Computed values

- the reaction CH3C(O)CHC(O)O* → CH3C(CH)O* + CO2* on Cu(111): r2SCAN+rVV10//rev-vdW-DF2 (remark: the same calculation in rev-vdW-DF2 missed its lab check) transition-state energy relative to the adsorbed reactant 0.86 eV
- Sr4Ti3O10 in the Ruddlesden-Popper structure, (001) film at +2% biaxial strain, space group Aea2: DD-PBE0 on r2SCAN+rVV10 geometries (remark: not checked against measurements) theoretical electronic band gap 3.73 eV
- NO on a free-standing MoS2 monolayer, not dissociated, surface concentration 0.72E14 cm-2: r2SCAN+rVV10 closest-contact distance between adsorbate N and surface S atoms not bonded to each other 3.13 Å, largest change in N-O bond length on adsorption 0.000 Å
- amorphous Si3N4 with 4.3 NH2 and 4.3 NH per 100 Å² of surface, reaction N-H* + Mo(NMe2)4 → N-Mo(NMe2)3* + HNMe2 (Mo(NMe2)4 = tetrakis(dimethylamido)molybdenum), 1.16 nm² of surface per supercell: r2SCAN+rVV10 (remark: its edge-sharing tetrahedra may be unusually reactive; one patch of a glass that a learned potential made; the slab has a lower form) d(Mo–N) of the new bond in the product 1.99 Å
- bare Mo(110), reaction Hf(OiPr)4 → C12H27HfO4* + H* (by C-H scission; Hf(OiPr)4 = tetraisopropoxohafnium), 1.54 nm² cell: optB88-vdW//r2SCAN+rVV10 (remark: not checked against measurements) reaction energy before product desorption, relative to the separated reactants -3.87 eV
- diamond cubic Si (Fd-3m), Pd on Si's site, in its lowest form at each charge: DD-r2SCAN (2+/+) charge transition level above the VBM 0.06 eV, pressure coefficient of the (+2/+1) transition level relative to the valence band maximum -5 meV/GPa, pressure coefficient of EC − ε(+2/+1) -12 meV/GPa; vs measured: Si (Fd-3m): defect level above the valence band 0.14 eV (single crystal, for Pd, double donor, substitutional)
- vacancy of oxygen at the 180-degree domain wall on (010) in polar orthorhombic (Pca21) HfO2, tetragonal order retained and polar layers in registry across the DW, defect charge +1, site (0.25, 0.75, 0.25) of the nonpolar reference cell, O site coordination 3, 1 defect/53 Å² of DW: HSE06 on r2SCAN+rVV10 geometries (remark: not checked against measurements; uncorrected for its images' field, which can attract the wall) abs(E_domain 1 − E_domain 2) of the defect 0.009 eV
- SiO2 on Si(110), Si dangling bond (backed by three Si, a centre of the Pb family) near the interface, 0.8 Å into the Si from interface 2, Fermi level at the VBM of Si, against H2 molecules: HISS (remark: one site in one model; not checked against measurements) formation energy of the charge state +1 defect from the hydrogen-passivated site 0.92 eV, formation energy of the charge state 0 defect from the hydrogen-passivated site 1.16 eV, formation energy of the charge state -1 defect from the hydrogen-passivated site 2.64 eV
- amorphous In-Ga-Zn-O (In:Ga:Zn = 4:1:1), O atom (neighbours Zn at 2.00 Å (which has 4 O), In at 2.12 Å (4 O), In at 2.16 Å (5 O), In at 2.32 Å (5 O); 3.01 Å from the defect) at an O vacancy (charge +1; the missing O was bonded to 3 In and 1 Zn; nearest metals In at 2.2 Å, In at 2.3 Å, Zn at 2.6 Å, In at 2.6 Å and Ga at 3.3 Å): r2SCAN meta-GGA (remark: a learned potential made the glass; it may ionize in a larger cell; this form is never the stable one in HSE06) atomic s spin population ρs in the PAW sphere 0.011 electrons, α minus β p-electron population in the atom's PAW sphere 0.046 electrons
- Ni_4 cluster on the clean GaN(10-10) surface, prior to any reaction with the substrate: HSE06+D3(BJ)//r2SCAN+rVV10 (remark: the same calculation in r2SCAN+rVV10 missed its lab check; the program warned about an electronic state) energy of the heaped or upright form less the flat-lying form 1.44 eV
- amorphous oxide of In and Ga in the atomic ratio 1:5, Ga atom (neighbours O at 1.81, 1.86, 1.87 and 1.89 Å; nearest metal Ga at 2.89 Å; 4.01 Å from the defect) at an O vacancy (charge +1; the missing O was bonded to 3 Ga; nearest metals Ga at 1.2 Å, Ga at 1.8 Å, Ga at 3.3 Å, Ga at 3.6 Å and Ga at 3.6 Å): LAK on r2SCAN geometries (remark: not checked against measurements; a learned potential made the glass; the isotropic part lacks core polarization; this form is never the stable one in HSE06) Ga-69 isotropic HFCC 382 MHz, ⁶⁹Ga hyperfine tensor principal component with the smallest absolute value 369 MHz, gallium-69 principal hyperfine parameter A of intermediate magnitude 369 MHz, ⁶⁹Ga hyperfine tensor eigenvalue of greatest magnitude 406 MHz
- diffusion of the O vacancy along the Σ13 (510)[001] symmetric tilt grain boundary in rock-salt MgO, net charge 0 e: GGA-PBEsol (remark: not checked against measurements; not relaxed in its magnetic state) migration activation energy Ea,m parallel to [001] 2.89 eV, migration activation energy Ea,m parallel to [1-50] 3.28 eV, minimum migration barrier over directions, relative to the bulk value -1.36 eV, migration barrier in the easiest direction minus the bulk's, plus the segregation energy -2.01 eV
- Si2N2O (Cmc2_1), Al substitutional on Si neighboring a N vacancy defect, charge -1, spin 1/2, about C1 symmetry, nucleus: Si with 1 O at 1.63 Å and 3 N at 1.70 to 1.73 Å, 2.95 Å from the atom with the most spin: HSE06 hybrid DFT (remark: the isotropic part lacks core polarization) eigenvalue of A(²⁹Si) closest to zero -27.7 MHz, ²⁹Si principal hyperfine coupling constant (intermediate in magnitude) -27.8 MHz, largest-magnitude principal value of the ²⁹Si hyperfine tensor -34.1 MHz
- 4-layer stack of InSe in AbbA CaaC AbbA BaaB stacking, stacking sequence read from the bottom up, capital letters denote anions: rev-vdW-DF2 (remark: not checked against measurements) Δz between the facing atomic planes of layers 1 and 2 (bottom layer = 1) 3.009 Å, Δz between the facing atomic planes of layers 2 and 3 (bottom layer = 1) 3.003 Å, Δz between the facing atomic planes of layers 3 and 4 (bottom layer = 1) 3.078 Å
- Cl substituting for O in a TaC(001)/monoclinic HfO2(001)/TaC(001) stack, distance to the outermost electrode plane 2.3 Å, interface 1, neighbours: 2 Hf, 1 Ta, sheet density 7.5×10¹³ cm⁻²: LAK (remark: one site in one model; another form of the defect shifts it differently; includes a wider rearrangement of the stack; only its sign was checked against measurements) ΔΦB,n (> 0 when the effective work function increases) 0.39 eV
- bare Ru(0001), band of the symmetric Ru-O stretch of O bonded to C and three Ru (mixed with the skeletal bend at Ru bonded to O and 9 Ru; motion of the slab's own bonds; one mode per cell) at the reacting site before the step OMe* + H* → MeOH (earlier: MeOH dissociates at a bond to H), 1.0 nm² cell: rev-vdW-DF2 (remark: such values missed their lab check in r2SCAN+rVV10) band position (harmonic approximation) 334 cm⁻¹
- rutile MgF2 (P4_2/mnm), Ga substitutional on Mg: HSE06 hybrid DFT nearest-neighbour distance dNN of Ga (neighbour: F), charge +1 1.90 Å, Ga off-site displacement, q = +1 0.00 Å, nearest-neighbour distance dNN of Ga (neighbour: F), charge -1 2.23 Å, Ga off-site displacement, q = -1 0.04 Å
- antipolar orthorhombic (Pbca) Hf0.5Zr0.5O2 with Sn on 6.25% of the cation sites and uncompensated vacancies on 3.12% of the O sites, stress-free, one quasi-random Hf15Zr15Sn2O62 cell: r2SCAN+rVV10 (remark: not checked against measurements) smallest pseudocubic lattice constant 4.992 Å, pseudocubic lattice parameter bpc, with apc ≤ bpc ≤ cpc 5.089 Å, longest pseudocubic axis 5.247 Å
- monoclinic (P21/c) Hf0.5Zr0.5O2 where Gd and Ga occupy 3.12% and 3.12% of the cation sites and compensating vacancies occupy 1.56% of the O sites, fully relaxed, single Hf15Zr15GdGaO63 SQS: HSE06 on r2SCAN+rVV10 geometries (remark: not checked against measurements; 4f levels left out) theoretical electronic band gap (counting any defect levels) 5.26 eV
- reaction CuCl(g) + SiH2Cl2(g) → Cu(SiHCl2)(g) + HCl(g): PW6B95-D3(BJ)//ωB97X-D3(BJ) (remark: not checked against measurements) reaction enthalpy ΔHr (298 K) 52.7 kJ mol⁻¹
- polar orthorhombic (Pca21) ZrO2 with Ce on 6.25% of the cation sites, with the dopants filling adjacent cation planes in turn, normal to the polar phase's b axis, stress-free, Zr30Ce2O64 cell: r2SCAN+rVV10 (remark: not checked against measurements) mean optical dielectric constant 5.19
- isolated neutral S–Cr diatomic system, lowest-energy state found, classical scattering from the repulsive branch, as a function of c.m. collision energy: scalar-relativistic ωB97M-V (remark: not checked against measurements) momentum transfer cross-section σmt at a collision energy of 100 eV 3.07 Å², momentum transfer cross-section σmt at a collision energy of 300 eV 1.84 Å², momentum transfer cross-section σmt at a collision energy of 1000 eV 0.895 Å², momentum transfer cross-section σmt at a collision energy of 3000 eV 0.405 Å²
- phosphosilicate glass with one P to eight Si (modelled as Si32P4O74), reaction P-O + NH3 → P-NH2 + H-O of one molecule with one P-O bond, at one 1.57 Å bond picked as typical, with the attacked P bonded to 4 O, and the leaving O to 1 P and 1 Si at an angle of 134° to the bond: r2SCAN+rVV10 (remark: barely checked against measurements; the glass is a bond-switching model; probably about 0.2 eV too low, to judge by coupled cluster on molecules; the highest of 2 saddles; the H passes by way of another atom; a higher saddle may lie on the way) transition state energy ETS (referenced to the free gas and pristine glass) 1.38 eV, activation energy relative to the molecule's lowest-energy state next to the bond 1.83 eV
- gas-phase reaction [GaMe2(SH)]2 → 2 GaMe2(SH): r2SCAN-D4//PBE0-D3(BJ) (remark: not checked against measurements) dissociation enthalpy at 298 K 123.6 kJ mol⁻¹
- polar orthorhombic (Pca21) Hf0.5Zr0.5O2 with Ce on 12.5% of the cation sites, (111) film at 0% biaxial strain, one quasi-random Hf14Zr14Ce4O64 cell, single domain, axis 1 the long one and 3 along the polarization as counted from fluorite: r2SCAN+rVV10 clamped-ion piezoelectric coefficient e33 0.64 C m⁻², internal-strain contribution to the piezoelectric constant e33 -2.21 C m⁻², C33 (clamped-ion) 423 GPa
- P21/c-ZrO2, pinned to the (001) surface mesh of the polar phase at +2% biaxial strain, own lowest-energy film orientation: r2SCAN meta-GGA (remark: not checked against measurements) relative energy (polar Pca2_1 film = 0) -81.5 meV per formula unit
- amorphous oxide of Ga and Zn in the atomic ratio 1:1, Zn atom (bonded to 3 O; 3.61 Å from the defect) at interstitial H (charge +1; as a hydroxyl; nearest metals Ga at 2.3 Å, Zn at 2.3 Å, Ga at 2.4 Å, Ga at 2.6 Å and Zn at 2.8 Å): LAK on r2SCAN geometries (remark: such values missed their lab check; a learned potential made the glass) ⁶⁷Zn NQCC (C_Q) 43.5 MHz
- perovskite-phase SrTiO3 with Mg occupying 1 of the Sr sites in 8 formula units, stress-free, space group Amm2, pseudocubic axes a ≤ b ≤ c, single domain at 0 K and fixed strain: GGA-PBEsol (remark: the same calculation in r2SCAN+rVV10 missed its lab check; the cell is polar, so this may be a frozen ferroelectric's response; omits the quantum motion that keeps real SrTiO3 non-polar) lowest principal static dielectric constant 36.2, middle principal value of the diagonalised static permittivity tensor 62.4, largest principal component of the total (electronic + ionic) static dielectric tensor 194
- bixbyite In2O3 (Ia-3), Si on In's site next to interstitial O, charge 0, spin 1/2, on the In site with 6 O at a mean 2.19 Å, about C1 symmetry, nucleus: In with 6 O at 2.09 to 2.29 Å, 2.25 Å from the atom with the most spin: HSE06 hybrid DFT (remark: this charge is never the stable one; the isotropic part lacks core polarization) isotropic part of the ¹¹⁵In hyperfine interaction -73.0 MHz, anisotropic ¹¹⁵In hyperfine interaction constant b (A∥ = a + 2b) -2.40 MHz
- sapphire (Al2O3), Fe substitutional on Al, charge -1, spin 2, about C1 symmetry, nucleus: Al with 6 O at 1.82 to 1.99 Å, 3.16 Å from the atom with the most spin: DD-PBE0 on HSE06 geometries (remark: the isotropic part lacks core polarization) isotropic hyperfine parameter a for ²⁷Al 1.42 MHz, ²⁷Al anisotropic hyperfine constant b (A∥ = a + 2b) 0.65 MHz
- amorphous In-Ga-Zn oxide (In:Ga:Zn = 2:1:2), H atom (of a hydroxyl; nearest O at 1.017 and 1.58 Å; its O has Ga at 1.93 Å (which has 5 O), Zn at 2.12 Å (5 O), In at 2.27 Å (5 O)) at an O vacancy holding two H (charge +2; as one H on metal and a hydroxyl; the missing O was bonded to 2 In, 1 Ga and 1 Zn; nearest metals Zn at 1.9 Å, In at 2.2 Å, Ga at 2.4 Å, In at 2.6 Å and Zn at 3.2 Å): HSE06 on r2SCAN geometries (remark: such values missed their lab check, which had only other elements; a learned potential made the glass) C_Q (e²qQ/h) of ²H 0.153 MHz, EFG asymmetry parameter η 0.02
- dissociative ionization of gaseous WCl by electron impact to form W⁺ + Cl + 2 e⁻: B2GP-PLYP-D3(BJ)//ωB97X-D3(BJ) (remark: not checked against measurements; includes a large, rough spin-orbit shift) thermochemical threshold at 0 K 11.85 eV